According to DFT (PBEsol), the band of the C-H stretch of CH3 bonded to N (the 3rd highest in wavenumber of 3 such; 3 modes per cell) at the reacting site after the step N-H* + SiMe2(NMe2)2 → N-SiMe(NMe2)2* + CH4 on β-Si3N4(0001) with 6.0 NH2 and 6.0 NH per nm² (1.5 nm² cell) (remark: not checked against measurements; the product may have lower forms) has an IIR per cell (E ⊥ surface) of 130 km/mol.

According to DFT (PBEsol), the band of the twist of SiH2 bonded to two Si (mixed with the rock of SiH3 bonded to Si; one mode per cell) at the reacting site after the step Si2H6(g) → Si2H5* + H* (at two bonded surface atoms (bare Si and bare Si)) on otherwise hydrogen-covered silicon (110) face (1.3 nm² cell) (remark: not checked against measurements; the product may have lower forms) has an IIR per cell (E ⊥ surface) of 5.2 km/mol.

At the DFT (PBEsol) level, the band of the antisymmetric In-C stretch of CH3 bonded to In (one mode per cell) at the reacting site after the step O-H* + InMe3 → O-InMe2* + CH4 on alpha-cristobalite SiO2 (101) surface carrying 4.9 × 10¹⁴ single silanols/cm² (1.6 nm² cell) (remark: not checked against measurements; the product may have lower forms; rough, from few k-points) shows an IR intensity per cell summed over both in-plane directions of 30 km/mol.

According to DFT (PBEsol), the band of the bend of CH bonded to two C and Hf (mixed with the C-C stretch of CH bonded to two C and Hf; the 4th highest in wavenumber of 8 such; 3 modes per cell) at the reacting site after the step O-H* + Hf(MeCp)2Me(OMe) → O-Hf(MeCp)2(OMe)* + CH4 on α-Al2O3(0001) (hydroxylated, bridging OH: 15.3 nm⁻²) (1.4 nm² cell) (remark: not checked against measurements; the product may have lower forms; rough, from few k-points) has an IR intensity per cell summed over both in-plane directions of 63 km/mol.

According to DFT (PBEsol), the band of the torsion of SH bonded to Ge (one mode per cell) on Ge(100)-(2×1) surface made up of H–Ge–Ge–SH dimers with all SH groups on one side of the row (1.3 nm² cell) (remark: not checked against measurements) has an IIR per cell (E ⊥ surface) of 0.9 km/mol.

At the r2SCAN+rVV10 level, the band of the skeletal bend at Al bonded to four N (mixed with the antisymmetric Al-N stretch of N bonded to three Al and Si; skeletal bend at Si bonded to three C and N; the lower in wavenumber of 2 such; one mode per cell) at the reacting site after the step SiMe3(NMe2) → SiMe3* + NMe2* on bare AlN(10-10) (0.9 nm² cell) (remark: not checked against measurements; the product may have lower forms) shows an IIR per cell (E ⊥ surface) of 2.2 km/mol.

According to DFT (PBEsol), the band of the antisymmetric Hf-O stretch of O bonded to three Hf (mixed with the skeletal bend at Hf bonded to Cl and six O; one mode per cell) at the reacting site after the step O-H* + HfCl4 → O-HfCl3* + HCl on (-111) facet of monoclinic HfO2 hydroxylated to 2.3 terminal and 2.3 bridging OH sites per nm² (1.3 nm² cell) (remark: not checked against measurements; the product may have lower forms; rough, from few k-points) has an IR intensity per cell summed over both in-plane directions of 350 km/mol.

According to DFT (PBEsol), the band of the umbrella of CH3 bonded to C (3 modes per cell) at the reacting site after the step AsH2C(CH3)3(g) → AsHC(CH3)3* + H* (at two bonded surface atoms (bare Al and bare As)) on clean AlAs(110) (1.4 nm² cell) (remark: not checked against measurements; the product may have lower forms) has an IIR per cell (E ⊥ surface) of 8.3 km/mol.

According to rev-vdW-DF2, the band of the bend of OH bonded to two Zr (the higher in wavenumber of 2 such; 6 modes per cell) on hydroxylated monoclinic ZrO2(-111), with 4.5 bridging OH per nm² (1.3 nm² cell) (remark: not checked against measurements) has an IIR per cell (E ⊥ surface) of 81 km/mol.